Computed values

In-Ga-Zn oxide (amorphous, 1:3:6 metal atomic ratio), O atom (bonded to 1 In, 1 Ga and 2 Zn; 3.20 Å from the defect) at an O vacancy (charge 0; the missing O was bonded to 1 In and 2 Zn; nearest metals Zn at 1.6 Å, Zn at 1.7 Å, In at 1.9 Å, Zn at 3.0 Å and Zn at 3.0 Å) by LAK on r²SCAN geometries (remark: such values missed their lab check; a learned potential made the glass) → oxygen-17 quadrupolar coupling C_Q -2.11 MHz
amorphous In-Zn-O with In:Zn = 5:1, In atom (neighbours O at 2.03, 2.11, 2.13 and 2.18 Å; nearest metal In at 3.23 Å; 2.34 Å from the defect) at an O vacancy (charge +1; the missing O was bonded to 3 In; nearest metals In at 2.0 Å, In at 2.0 Å, In at 2.3 Å, Zn at 3.4 Å and Zn at 3.5 Å) by HSE06 on r²SCAN geometries (remark: a learned potential made the glass; it may ionize in a larger cell; this form is never the stable one in HSE06) → spin-up minus spin-down s-electron count in the atomic PAW sphere 0.016 electrons, np↑ − np↓ within the atomic PAW sphere 0.004 electrons, d component of the site-projected spin magnetisation (PAW sphere) 0.004 electrons